| Crystal | Space group | Case | experimental value | Functional | Result |
|---|---|---|---|---|---|
| TaRuCo | P63/mmc | - | - | SG4 | minimum optical phonon frequency ω_min at the Γ point (imaginary modes negative) 89.62 cm^-1 |
| B₃NP₂ | Imm2 | +3% uniaxial strain along [010] | - | PBEsol on HSE06 bands with spin–orbit coupling | electron mobility averaged over all directions at 300 K 262.0 cm²/(V s); electron mobility along the stress direction at 300 K 594.9 cm²/(V s); mean transverse electron mobility (⊥ to the loading axis, 300 K) 95.57 cm²/(V s); hole mobility μ_h at 300 K (averaged over directions) 669.0 cm²/(V s); hole mobility along the stress direction at 300 K 258.1 cm²/(V s); average hole mobility perpendicular to the stress at 300 K 874.5 cm²/(V s) |
| Zr₃Au₂Ga | P4/mmm | - | - | r2SCAN meta-GGA | formation energy per atom -0.57 eV per atom |
| ordered ZnS₀.₅Se₀.₂₅Te₀.₂₅ | Amm2 | - | - | HSE06 hybrid DFT | theoretical E_gap 1.75 eV |
| Cs₂ThCl₅I | I4mm | - | - | MACE-MPA-0 (machine-learned potential) | atomic volume 42.1 Å³/atom |
| WSnO₄ | P2₁3 | - | band gap = 2.6 eV (β, cubic) | r2SCAN+rVV10 | theoretical E_g^dir 3.866 eV |
| TiTaNi₂Al₄ | Pmm2 | - | - | HSE03+SOC | theoretical E_gap 0.00 eV |
| ZnCd3At8 | P-3m1 | - | - | HSE06+D3 | theoretical E_gap 2.17 eV |
| ScCo2Al | Fm-3m | - | - | DFT (PBEsol) | density of states within about 0.2 eV of the Fermi energy 0.186 states/eV per atom; mean magnitude of the group velocity on the Fermi surface 3.335 10⁵ m/s |
| ordered Cd₀.₄Zn₀.₆O | I4̄m2 | - | - | GAM | atomic volume 14.6 Å³/atom |
| ordered HfSi₀.₇₅Ge₀.₂₅ | Pm | - | - | DFT (PBEsol) | v_L (polycrystal) 5.150 km/s; polycrystalline transverse sound velocity 2.998 km/s; θ_D from elastic constants 385.5 K |
| VMnAl | I4mm | - | - | MACE-MPA-0 (machine-learned potential) | minimum optical phonon frequency ω_min at the Γ point (imaginary modes negative) 155.9 cm^-1 |